diamond-cubic germanium (space group Fd-3m, No. 227), substitutional ruthenium impurity, net spin moment: 0 μB for charge 0, 1 μB for charge -1
functional: r2SCAN + one-dimensional multiphonon theory with HSE06 coupling
remark: one charge would lose its carrier to a band; depends on the cell's size; such values missed their lab check badly, and real capture can be far faster
direct nonradiative multiphonon electron capture cross section at T = 300 K, initial charge state 0: 1.5e-17 cm²